[HSE06 hybrid DFT] FePdPt6 (space group Pmm2), lattice fixed to that of FeCo6Pd: mean density of states in a window of roughly ±0.2 eV centred on E_F = 0.571 states/eV per atom, spin polarization ratio near the Fermi energy = -20.56 %, largest atomic spin magnetic moment = 3.331 μ_B
[AM05] Cu2Ga5Ti (space group I4/mmm): mean density of states in a window of roughly ±0.2 eV centred on E_F = 0.295 states/eV per atom